Calculated properties

Task: estimate the r2SCAN molecular dynamics result for one impact of a neutral 50 eV Ar atom on (0001) surface of α-quartz SiO₂ with 9.7 geminal silanols per nm², after 9.7 OH/nm² have been substituted by F (incident along the normal, aimed at a point 0.1 Å from the highest Si atom, on a line that passes 0.91 Å from F 1.3 Å above the top and 0.10 Å from Si at the top, slab at 0 K, depths below the host's highest atom, negative above it) (remark: one trajectory, not a mean).
Answer: net potential-energy increase ΔEp after 0.8 fs -0.01 eV, net potential-energy increase ΔEp after 5 fs 0.12 eV, net potential-energy increase ΔEp after 9.2 fs 1.52 eV, net potential-energy increase ΔEp after 13.4 fs 8.34 eV, net potential-energy increase ΔEp after 19 fs 10.12 eV and net potential-energy increase ΔEp after 24.9 fs 14.89 eV